DFT results

* reaction AlH3(N(CH3)3)* → AlH2(N(CH3)3)* + H* on Al-terminated θ-CuAl2(001) precovered with 2.2 Me-amd per nm², 1.83 nm² cell, Me-amd: N,N'-dimethylacetamidinate: rev-vdW-DF2 (remark: this method missed its lab check on clean surfaces' barriers; the layer has a lower arrangement that the search missed; the layer rearranges into a higher form than its reference, and a lower one may exist) intrinsic activation energy of the surface step, from the adsorbed reactant 0.86 eV, E_a,app (from the gas-phase reactant) -0.28 eV
* CH3CH(CH3)OH* → CH3CH(CH2)OH* + H* on Ru(0001) with 0.6 p-cymene molecules per nm² preadsorbed, 1.59 nm² cell, cymene: p-cymene: rev-vdW-DF2 (remark: this method missed its lab check on clean surfaces' barriers) intrinsic activation energy of the surface step, from the adsorbed reactant 0.69 eV
* the reaction (CH3)3CNH2* → CH3C(CH2)(CH3)NH2* + H* on Mo(110) precovered with 1.1 PhMe per nm², 1.75 nm² cell: rev-vdW-DF2 (remark: this method missed its lab check on clean surfaces' barriers) intrinsic activation energy of the surface step, from the adsorbed reactant 0.67 eV
* the reaction Al(acac)(CH3)* → Al(CH3)* + acac* on Al-terminated Ni2Al3(10-11), acac: acetylacetonate: r²SCAN+rVV10//rev-vdW-DF2 (remark: the same calculation in rev-vdW-DF2 missed its lab check; the barrier may be too low, as DFT didn't follow the whole path; DFT didn't follow the whole path) intrinsic activation energy of the surface step, from the adsorbed reactant 1.11 eV